Computed values

HSE06 run on rhombohedral Al4C3, +2.4% uniaxial deformation along [0001] finished: calculated band-gap energy = 2.13 eV [observed: unstrained Al4C3 (R-3m): band gap = 3.0 eV (approximate value)]
PBEsol run on LiF (Fm-3m) (remark: doubtful) finished: hole effective mass (harmonic mean over directions) = 2.296 mₑ
optB88-vdW run on intermetallic W3Re2 (R-3m, rhombohedral) finished: N(E) within ~0.2 eV of EF = 0.720 states/eV per atom
PBE+rVV10L run on tantalum vanadium nitride (TaVN2) (Pmm2, orthorhombic) finished: N(E) within ~0.2 eV of EF = 0.093 states/eV per atom
PBE run on sphalerite SeZn, (001) in-plane biaxial strain of +0.75% finished: me* = 0.09 mₑ [observed: unstrained SeZn (zincblende, F-43m): electron mass = 0.14 m_e]
PBEsol run on GaBP2 (P-4m2) (remark: doubtful: the cell and its end members may not have kept one structure) finished: formation energy referenced to the F-43m phases of BP and GaP = 217.9 meV per atom
SevenNet-0 (machine-learned potential) run on magnesium zinc oxide (MgZn2O3) (I4/mmm, tetragonal) finished: atomic volume = 10.0 Å^3/atom
r2SCAN run on intermetallic TiTaWAl5 (P4/mmm, tetragonal) finished: atomic volume = 15.8 Å^3/atom
SevenNet-l3i5 (machine-learned potential) run on WTiN (R3m) finished: atomic volume = 11.9 Å^3/atom
PBEsol run on intermetallic CoPtNiAl3 (P4mm, tetragonal), at the lattice parameters of IrPtNiAl3 finished: mean ρ0 × λ over crystal directions = 10.56 10⁻¹⁶ Ω m², (ρλ)_ab = 9.559 10⁻¹⁶ Ω m², bulk resistivity × MFP, c direction = 13.38 10⁻¹⁶ Ω m²
r2SCAN run on NbWCo6 (P-6m2) finished: atomic volume = 11.4 Å^3/atom
PET-MAD-S 1.6 (machine-learned potential) run on hafnium vanadium nitride (Hf2VN3) (P-3m1, trigonal) finished: Hill shear modulus = 140.9 GPa, modulus of elasticity (Hill average) = 355.3 GPa, stiffness matrix element C11 = 416.0 GPa, stiffness matrix element C12 = 152.3 GPa, stiffness matrix element C13 = 168.2 GPa, stiffness matrix element C33 = 417.6 GPa
MS2 run on HfP2 (P6/mmm) finished: N(E) within ~0.2 eV of EF = 0.591 states/eV per atom, mean carrier speed at the Fermi energy = 7.499 10⁵ m/s
PBEsol run on CCdSe3 (R-3c, rhombohedral) finished: calculated density = 5.247 g/cm³, mean nearest-neighbor separation = 2.040 angstrom, a-axis lattice constant = 6.319 angstrom, c lattice constant = 19.85 angstrom, mean distance between the Se site and its first-shell neighbors = 1.853 angstrom
LAK run on As2BGa (R3m, rhombohedral), (0001) in-plane biaxial strain of -2.25% finished: E_strained − E_unstrained = 13.00 meV per atom, average in-plane stress (σxx + σyy)/2 (tensile > 0) = -5.140 GPa
PBE run on ruthenium vanadium nitride (RuVN2) (P-6m2, hexagonal) finished: formation energy per atom = -0.37 eV atom⁻¹